Sc3InBi2O4 [No. 38] by LDA → volume 17.0 Å³ per atom
SnSi5 [No. 156] by r²SCAN → lattice constant a 3.976 Å, lattice constant c 9.780 Å, density 3.214 g/cm³, mean distance to the nearest neighbour 2.386 Å, shortest distance from Si to its first shell of neighbours 2.340 Å, longest distance from Si to its first shell of neighbours 2.596 Å
InGa2AlAs4 [P-42m] by LDA → lowest optical phonon at the zone centre (negative if imaginary) 60.11 cm⁻¹
Nb2NiSi2 [No. 71] by GGA-PBEsol → lowest optical phonon at the zone centre (negative if imaginary) 122.2 cm⁻¹, electron-phonon coupling constant λ 0.179, electrons' mean free path at 300 K 11.40 nm
SrPdCd4 [P-6m2] by r2SCAN+SOC → formation energy -0.36 eV per atom
CuAlSn [No. 216] by PET-OMat-S (machine-learned potential) → shear modulus (Hill average) 25.55 GPa, Young's modulus (Hill average) 68.41 GPa, elastic constant C11 102.3 GPa, elastic constant C12 54.97 GPa, elastic constant C44 26.87 GPa, Poisson's ratio (Hill average) 0.339
YRu2In2C [No. 123] by GGA-PBEsol → bulk modulus 150 GPa
Ti2Pt2GePb [R3m] by GGA-PBEsol → hole mass (harmonic mean over directions) 0.664 m_e, shear modulus (Hill average) 54.81 GPa, Young's modulus (Hill average) 146.4 GPa, elastic constant C11 229.5 GPa, elastic constant C12 112.2 GPa
TaW3C2N2 [P3m1] by GGA-PBEsol → formation energy -0.36 eV per atom
ZnIn2SiN4 [No. 121] by PBE0 → calculated smallest direct gap 3.040 eV
Ag2HgSbTe4 [No. 121] by r²SCAN → lowest optical phonon at the zone centre (negative if imaginary) 22.77 cm⁻¹
InAl3AsBi3 [No. 38] by MGGAC → hole mass (harmonic mean over directions) 0.125 m_e